Calculated properties

PET-MAD-S 1.6 (machine-learned potential) predicts that 15R-zinc sulfide ((0001)-plane biaxial strain: +4.5%, cell clamped out of plane) has an energy relative to the unstrained cell of 40.92 meV/atom and a mean in-plane stress, positive in tension of 6.740 GPa.
PET-OMAD-S (machine-learned potential) predicts that Nb3MoRu2 (space group #123) (+1.5% strain along [001], no Poisson relaxation) has an energy relative to the unstrained cell of 3.715 meV/atom and a uniaxial stress, positive in tension of 4.985 GPa.
PET-OMat-S (machine-learned potential) predicts that Sc4TeSe5 (space group #5) (uniaxially strained by +3.6% along [100]) has an energy relative to the unstrained cell of 6.176 meV/atom and a uniaxial stress, positive in tension of 2.216 GPa.
DFT-PBEsol predicts that Cu4Cd2Ge2SeSTe6 (space group #8) (biaxial ε∥ = +1.5%, (001) plane) has an energy relative to the unstrained cell of 3.281 meV/atom and a mean in-plane stress, positive in tension of 1.395 GPa.
MACE-MPA-0 (machine-learned potential) gives alpha-Ga4GeO8 (space group C2/m) (+3% uniaxial strain along [010]) an energy relative to the unstrained cell of 7.723 meV/atom and a uniaxial stress, positive in tension of 7.205 GPa.
DFT-PBEsol gives Fe6PtPdNi2 (space group #99) (biaxial ε∥ = -1.5%, (001) plane) (remark: doubtful) an energy relative to the unstrained cell of 3.731 meV/atom.
SevenNet-l3i5 (machine-learned potential) predicts that Mg2Hg4SSe5 (space group #156) (biaxial ε∥ = -3%, (0001) plane) has an energy relative to the unstrained cell of 12.36 meV/atom and a mean in-plane stress, positive in tension of -2.323 GPa.
rSCAN predicts that AgF2H (space group #166) ((0001)-plane biaxial strain: +2%, cell clamped out of plane) has an energy relative to the unstrained cell of 1.963 meV/atom and a mean in-plane stress, positive in tension of 1.654 GPa.
MS2 predicts that LiLuNiPb (space group F-43m) (+1% biaxial strain in the (001) plane) has an energy relative to the unstrained cell of 1.385 meV/atom and a mean in-plane stress, positive in tension of 1.596 GPa.
PET-MAD-S 1.6 (machine-learned potential) predicts that BaAg2GeSe3S (space group #8) (biaxial ε∥ = -0.75%, (010) plane) has an energy relative to the unstrained cell of 0.596 meV/atom and a mean in-plane stress, positive in tension of -0.503 GPa.
GFN1-xTB (tight binding) gives Ti6O (space group #162) (uniaxially strained by +1% along [0001]) an energy relative to the unstrained cell of 1.214 meV/atom and a uniaxial stress, positive in tension of 1.738 GPa.
DFT-r2SCAN predicts that MnCo4In3 (space group #166) (biaxial ε∥ = +1%, (0001) plane) (remark: doubtful) has an energy relative to the unstrained cell of 2.639 meV/atom and a mean in-plane stress, positive in tension of 2.680 GPa.
EAM (force field) predicts that L12 PtCu3 (biaxial ε∥ = -1%, (110) plane) has an energy relative to the unstrained cell of 2.007 meV/atom and a mean in-plane stress, positive in tension of -2.772 GPa.
PET-OMat-S (machine-learned potential) predicts that CrIr3 (space group #221) (+2.25% shear deformation between [110] and [001]) has an energy relative to the unstrained cell of 5.637 meV/atom and a shear stress of 5.731 GPa.
DFT-PBEsol gives Hg4STe3 (space group #215) (biaxial ε∥ = -0.75%, (001) plane) an energy relative to the unstrained cell of 0.392 meV/atom and a mean in-plane stress, positive in tension of -0.278 GPa.
r2SCAN+D3(BJ)-ATM gives C4Br4S3 (space group #2) (biaxial ε∥ = +1.5%, (010) plane) an energy relative to the unstrained cell of 0.430 meV/atom and a mean in-plane stress, positive in tension of 0.204 GPa.
DFT-r2SCAN predicts that SrCaTi4O10 (space group #1) (biaxial ε∥ = -1%, (100) plane) has an energy relative to the unstrained cell of 1.845 meV/atom and a mean in-plane stress, positive in tension of -1.987 GPa.
DFT-PBEsol predicts that Ta2Co (space group #140) (uniaxially strained by -1.6% along [001]) has an energy relative to the unstrained cell of 3.798 meV/atom and a uniaxial stress, positive in tension of -4.856 GPa.
SevenNet-l3i5 (machine-learned potential) gives MgZnS2 (space group #115) (biaxial ε∥ = -0.75%, (001) plane) an energy relative to the unstrained cell of 0.519 meV/atom and a mean in-plane stress, positive in tension of -0.513 GPa.
DFT-PBEsol predicts that stannite Cu2ZnGeSe4 (space group I-42m) (+1% uniaxial strain along [110]) has an energy relative to the unstrained cell of 0.486 meV/atom and a uniaxial stress, positive in tension of 0.746 GPa.
EAM (force field) gives TaWMo2Co12 (space group #187) ((0001)-plane biaxial strain: +2%, cell clamped out of plane) an energy relative to the unstrained cell of 12.21 meV/atom and a mean in-plane stress, positive in tension of 7.644 GPa.
MACE-MPA-0 (machine-learned potential) gives Zr3Co2Cu (space group #123) ((001)-plane biaxial strain: +1%, cell clamped out of plane) an energy relative to the unstrained cell of 2.555 meV/atom and a mean in-plane stress, positive in tension of 2.406 GPa.
DFT-r2SCAN predicts that SiGe5N8 (space group #6) (+1.8% shear deformation between [001] and [010]) has an energy relative to the unstrained cell of 0.959 meV/atom and a shear stress of 1.422 GPa.
non-SCC DFTB (tight binding) gives keatite (silica) (+3.6% shear deformation between [001] and [110]) an energy relative to the unstrained cell of 1.152 meV/atom and a shear stress of 0.826 GPa.